First-principles data

compound & case & method & remark & result \\
\hline
Ta(CH$_{3}$)Br$_{4}$* → TaBr$_{4}$* + CH$_{3}$* on Al-terminated Al$_{3}$Ta(110) & - & RPBE//rev-vdW-DF2 & this method puts whole depositions too far uphill & ΔE$_{r}$ (each adsorbed species calculated separately) -0.99 eV \\
gas-phase oxidative addition IrCp(CO) + SiH4 → IrH(SiH3)Cp(CO) & - & PBE0-D3(BJ)//ωB97X-D3(BJ) & the same calculation in ωB97M-V missed its lab check on activation energies; part of the path wasn't followed, so the barrier may be higher; strong spin-orbit coupling is left out & transition-state enthalpy at 298 K (relative to the separated reactants, triplet path) -10.9 kJ/mol \\
interstitial Cl in amorphous In-Zn oxide (In:Zn = 5:1) & at a site where it rests at charge -1 as a chloride ion, with Cl bonded to In at 2.45 Å, In at 2.56 Å, Fermi level at the conduction band minimum, against ½Cl2 & HSE06 (relaxed in HSE06) & a learned potential made the glass; not checked against measurements; one site in one model & formation energy in charge state -1 -0.30 eV \\
clean tungsten (110) surface & reaction AlMe2(OiPr) → AlC4H10O* + CH3* (AlMe2(OiPr) = isopropoxodimethylaluminium) at a full inhibitor layer of acetylacetone (enol) (bound by Hacac → C5H7O2* + ½ H2; 2.7 per nm²), lateral cell area 1.48 nm², under 10 Pa of gas & transition-state theory on rev-vdW-DF2//r2SCAN+rVV10 & not checked against measurements; from a constrained structure, not a true saddle; with estimated vibrations & decadic logarithm of the rate coefficient in s⁻¹ for reaction out of the adsorbed state at 250 °C -7.0 \\